DFT results

[r2SCAN+rVV10] a shorted capacitor of polar (Pca21) Hf0.5Zr0.5O2 (001) between W(110) electrodes, 8 cation planes thick, ordered alloy, bcc W strained to fit the film, abrupt single-domain model, polarization counted from cubic fluorite, with Nb in place of all the outermost cations and 1/2 O added for each outermost cation at its top interface, polarized away from the top interface, at the interface that the polarization points toward (remark: not checked against measurements): areal density of contacts from the film's Hf to the electrode's W = 15.1 per nm², shortest length of contacts from the film's Hf to the electrode's W = 2.84 Å, mean length of contacts from the film's Hf to the electrode's W = 3.30 Å